Calculated properties

Compound; Space group; System; Method; Density of states within about 0.2 eV of the Fermi energy [states/eV per atom]; Fermi velocity averaged over the Fermi surface [10⁵ m/s]; Spin polarization near the Fermi level [%]; Largest on-site spin moment [Bohr magnetons]; Strain-induced change in total energy [meV/atom]; Average of the two in-plane principal stresses (tension taken as positive) [GPa]
hexagonal UHg₂; P6/mmm; (0001) plane strained biaxially by +3.6%; DFT (PBEsol); 1.388; 2.058; 60.36; 2.630; 30.32; 5.749